Simulation summary

compound, case, method, remark, minimum bond distance r_min(Ru–Ru) [Å], maximum Ru–Ru bond length [Å], substrate–adsorbate bond distance d(Ru–Ti) [Å]
bare (0001)-oriented ruthenium surface, "surface Ru atom (bonded to 9 Ru, and to Ti of the adsorbate; level with the adsorbate-free surface's top heavy atom) beside the adsorbed product of the step Ti(NMe2)4 → Ti(NMe2)3* + NMe2*, at a coverage of 0.99/nm²", r2SCAN+rVV10, the product may have lower forms, 2.61, 2.80, 2.49